When TiMo2Al (F-43m) is calculated with HSE, the density of states within about 0.2 eV of the Fermi level is 0.852 states/eV per atom and the mean Fermi velocity is 3.078 10⁵ m/s.
We ran PET-OMat-S+D3(BJ) (machine-learned potential) on triclinic NbTe2Br2 (P-1, No. 2) ((001) biaxial strain, ε = +4.5%) and found that its volume is 29.8 Å³/atom.
When orthorhombic Al6As5Sb (Pmm2, No. 25) is calculated with GGA-PBEsol, the lowest optical phonon at the zone centre (negative if imaginary) is 55.64 cm⁻¹.
We ran PET-OMat-S (machine-learned potential) on tetragonal Nb2IrPt5 (I4/mmm, No. 139) (ε_[100] = -2%, uniaxial) (remark: without LO-TO splitting) and found that its top optical phonon is 178 cm-1.
We ran r2SCAN+SOC on tetragonal Cd4SbAsBr2 (I-4, No. 82) (same cell size and shape as Cd4SbAsI2) and found that its calculated smallest direct gap is 0.869 eV.
When tetragonal Ta2NbWGe2Si6 (I4mm, No. 107) is calculated with GGA-PBEsol (remark: doubtful), the energy of mixing from TaWGeSi3 and TaNbGeSi3 in the P4mm structure is -3.134 meV/atom.
We ran GGA-PBEsol on CsNaO (P4/nmm) and found that its shear modulus (Hill average) is 10.47 GPa, its Young's modulus (Hill average) is 26.12 GPa, its elastic constant C11 is 66.70 GPa, its elastic constant C12 is 2.51 GPa and its elastic constant C13 is 11.15 GPa.
We ran GGA-PBEsol on BaPt2As (I-42d) (-1% uniaxial strain along [110]) and found that its energy relative to the unstrained cell is 0.267 meV/atom and its uniaxial stress, positive in tension is -0.312 GPa.
When hexagonal Hf3Rh3Ni2B (P-62m, No. 189) is calculated with vdW-DF2, the volume is 15.3 Å³/atom.
When tetragonal YSbO4 (I41/a, No. 88) is calculated with GGA-PBEsol, the lowest optical phonon at the zone centre (negative if imaginary) is 70.41 cm⁻¹, the mean electronic relative permittivity is 4.598, the long-wavelength refractive index (mean over directions) is 2.144 and the birefringence (extraordinary less ordinary index) is -0.041.
When tetragonal BeCdGe2Sb4 (I-4, No. 82) is calculated with SevenNet-0 (machine-learned potential), the bulk modulus is 42 GPa.
When CdZnSeTe (P3m1) is calculated with Stillinger-Weber (force field), the volume is 27.9 Å³/atom.
We ran GGA-PBEsol on tetragonal Ba2AgCuTe2F2 (P-4m2, No. 115) and found that its energy of formation is -1.94 eV/atom.
When Y2PdAg (P4/mmm) (+2% biaxial strain in the (110) plane) is calculated with PET-OMat-S (machine-learned potential) (remark: without LO-TO splitting), the top optical phonon is 149 cm-1.
When MgHf3N4 (Pm-3m) is calculated with r²SCAN, the bulk modulus is 268 GPa.
We ran AM05 on BaPBiO6 (P312) and found that its volume is 15.0 Å³/atom.
When rhombohedral ordered LuTe0.5S0.5 (R3m, No. 160) is calculated with BEEF-vdW, the lowest optical phonon at the zone centre (negative if imaginary) is 94.47 cm⁻¹.
When tetragonal Ga6P2As3Sb (P-4m2, No. 115) (biaxially strained by +3% in the (001) plane, cell otherwise fixed) is calculated with GFN1-xTB (tight binding) (remark: without LO-TO splitting), the top optical phonon is 291 cm-1.
We ran r2SCANh on monoclinic SbSO3F (P21/m, No. 11) and found that its calculated smallest direct gap is 4.960 eV.
We ran M06-SX on rhombohedral BaSiF (R-3m, No. 166) and found that its calculated band gap is 0.38 eV.
We ran r²SCAN on trigonal Sn6SiC (P3m1, No. 156) ((0001) biaxial strain, ε = +1.5%) and found that its density of states within about 0.2 eV of the Fermi level is 0.225 states/eV per atom, its energy relative to the unstrained cell is 3.990 meV/atom and its mean in-plane stress, positive in tension is 1.520 GPa.
We ran HSEsol on orthorhombic CsNO2 (Amm2, No. 38) and found that its calculated smallest direct gap is 4.506 eV.
When orthorhombic SrCd2O3 (Cmmm, No. 65) is calculated with HSE, the volume is 16.3 Å³/atom.
We ran r²SCAN on orthorhombic NaLi2Se2S7 (Imm2, No. 44) (remark: doubtful: the cell and its end members may not have kept one structure) and found that its energy of mixing from NaLi2Se9 and NaLi2S9 in the Imm2 structure is 7.484 meV/atom.